First-principles data

When rhombohedral PdAu₂Sn₄ (space group #166) is calculated with GGA-PBEsol, the incompressibility is 89 GPa.
We ran SG4 on orthorhombic Zr₃B₄ (space group #71) and found that its formation enthalpy is -0.91 eV per atom.
When orthorhombic HgCd₃O₄ (space group #47) (+3% uniaxial strain along [010]) is calculated with PET-OMat-S (machine-learned potential), the lowest Γ-point phonon frequency excluding acoustic modes (imaginary reported as negative) is 65.36 cm-1.
When trigonal AlB₂N₃ (space group #156) (at 5 GPa) is calculated with PET-OMat-S (machine-learned potential), the V/N is 7.4 Å3/atom.
We ran r²SCAN on monoclinic CsAgO₂ (space group #15) and found that its formation enthalpy is -0.76 eV per atom.
We ran GGA-PBEsol on tetragonal Ru₃CdSiGe (space group #139) and found that its incompressibility is 206 GPa.
We ran r2SCAN+rVV10 on rhombohedral Y₂Sc₂AlN₅ (space group #166) and found that its hole effective mass (harmonic mean over directions) is 0.412 m_0.
We ran HSE06 on cubic Co₃PtN (space group #221) and found that its V/N is 11.2 Å3/atom.
We ran PET-OMAD-S (machine-learned potential) on Au2In2Sb (space group P-3m1) and found that its shear modulus (VRH average) is 8.14 GPa, its Young's modulus (Voigt–Reuss–Hill average) is 23.55 GPa, its elastic stiffness constant C11 is 83.13 GPa, its elastic stiffness constant C12 is 71.67 GPa, its elastic stiffness constant C13 is 63.69 GPa and its elastic stiffness constant C33 is 86.52 GPa.
When tetragonal AgCuAl₂Se₄ (space group #121) is calculated with evGW0@r2SCAN, the theoretical smallest valence-to-conduction band gap at the same k-point is 1.720 eV.
We ran MS1 on AgCuHgSiS4 (space group I-4) and found that its theoretical VBM–CBM gap is 0.59 eV.
We ran r²SCAN on orthorhombic Al₄NP₂As (space group #25) and found that its lattice constant a is 3.730 Å, its cell length b is 3.733 Å, its c-axis lattice parameter is 10.29 Å, its theoretical density is 3.001 g/cm^3, its ⟨dNN⟩ is 2.232 Å and its shortest As–X distance (X in the first shell) is 2.389 Å.
We ran N12 on rhombohedral ScAgSSe (space group #166) and found that its formation enthalpy is -0.96 eV per atom.
We ran GGA-PBEsol on tetragonal CuAl₂AsSe₂ (space group #119) and found that its θD from elastic constants is 317.0 K.
When orthorhombic NaBO₂ (space group #36) (-3% uniaxial strain along [010]) is calculated with HSE06, the lowest Γ-point phonon frequency excluding acoustic modes (imaginary reported as negative) is 58.65 cm-1.
When rhombohedral Pb₃GeO₆ (space group #148) is calculated with RPA@r2SCAN, the formation enthalpy is -1.27 eV per atom.
We ran EAM (force field) on cubic PtAg₃ (space group #221) (at 4 GPa) and found that its lowest Γ-point phonon frequency excluding acoustic modes (imaginary reported as negative) is 113.1 cm-1.
When Cd4Mg3Se2Te5 (space group R3m) is calculated with revPBE0, the theoretical smallest valence-to-conduction band gap at the same k-point is 2.172 eV.
We ran GGA-PBEsol on SrAuNiZn (space group R3m) and found that its V/N is 21.2 Å3/atom.
When BeCd2Te3 (space group P3m1) (+2.4% biaxial strain in the (0001) plane, other dimensions held) is calculated with mBEEF, the strain energy is 8.579 meV per atom and the avg. in-plane stress (+ = tension) is 1.995 GPa.
When tetragonal BaZn₂AgSi (space group #107) is calculated with r²SCAN, the ρ0 × λ (∥ c) is 17.81 10⁻¹⁶ Ω m².
When Sn2Ge2STe3 (space group R3m) is calculated with GGA-PBEsol, the lowest Γ-point phonon frequency excluding acoustic modes (imaginary reported as negative) is 41.39 cm-1.
We ran GGA-PBEsol on cubic Be₅Cu (space group #216) and found that its electronic density of states near the Fermi level (within about 0.2 eV) is 0.155 states/eV per atom, its shear modulus (VRH average) is 143.3 GPa, its Young's modulus (Voigt–Reuss–Hill average) is 317.0 GPa, its elastic stiffness constant C11 is 324.3 GPa, its elastic stiffness constant C12 is 39.13 GPa and its elastic stiffness constant C44 is 143.7 GPa.
When orthorhombic V₂Al (space group #63) is calculated with r²SCAN (remark: without LO-TO splitting), the highest phonon wavenumber at q = 0 (without LO–TO splitting) is 392 cm-1.